DFT results

a-In-Zn-O (cation ratio In:Zn = 2:1), O atom (bonded to 2 In and 1 Zn; 1.74 Å from the defect) at interstitial H (charge +1; as a hydroxyl; nearest metals Zn at 2.3 Å, In at 2.6 Å, In at 2.7 Å, In at 2.8 Å and In at 3.0 Å) by LAK on r²SCAN geometries (remark: such values missed their lab check; a learned potential made the glass) → ¹⁷O QCC (C_Q) 4.16 MHz
a-In-Ga-O (cation ratio In:Ga = 1:1), O atom (bonded to 2 Ga; 3.19 Å from the defect) at interstitial H (charge -1; as a hydroxyl; nearest metals Ga at 2.6 Å, In at 2.6 Å, In at 2.6 Å, Ga at 3.1 Å and In at 3.2 Å) by DFT (r2SCAN) (remark: such values missed their lab check; a learned potential made the glass; it may ionize in a larger cell; metals trap two of the electrons, and in HSE06 such forms are almost never as stable as charge +1; includes a lasting rearrangement of the glass) → ¹⁷O QCC (C_Q) -4.76 MHz, ηQ 0.70
a-Ga-Zn-O (cation ratio Ga:Zn = 1:1), O atom (bonded to 2 Ga and 1 Zn; 3.67 Å from the defect) at interstitial H (charge -1; as a hydroxyl; nearest metals Zn at 2.3 Å, Zn at 2.5 Å, Zn at 2.6 Å, Zn at 2.6 Å and Ga at 2.8 Å) by LAK on r²SCAN geometries (remark: such values missed their lab check; a learned potential made the glass; metals trap two of the electrons) → ¹⁷O QCC (C_Q) 5.09 MHz
amorphous Ga-Zn oxide (Ga:Zn = 2:1), O atom (bonded to 1 Ga and 2 Zn; 3.45 Å from the defect) at an O vacancy with one H 3.5 Å away (charge -1; as H on metal; the missing O was bonded to 2 Ga and 1 Zn; the metals nearest to the vacant site are Ga at 1.3 Å, Ga at 1.8 Å, Zn at 2.1 Å, Ga at 3.2 Å and Ga at 3.5 Å) by LAK on r²SCAN geometries (remark: such values missed their lab check; a learned potential made the glass; metals trap two of the electrons; the sign means little, as η is near 1) → ¹⁷O QCC (C_Q) -3.70 MHz